Q: What does r²SCAN+rVV10 give for a surface Co atom (bonded to 9 Co, and to N of the adsorbate; 0.1 Å above the adsorbate-free surface's top heavy atom; one of 3 alike) beside the adsorbed product of the step Ti(NMe2)4 → Ti(NMe2)3* + NMe2* on pristine Co(0001) (surface concentration Γ = 1.19 nm⁻²) (remark: the product may have lower forms)?
A: The shortest bond length Co-Co is 2.44 Å, the longest bond length Co-Co is 2.54 Å and the bond length Co-N (to the adsorbate) is 2.01 Å.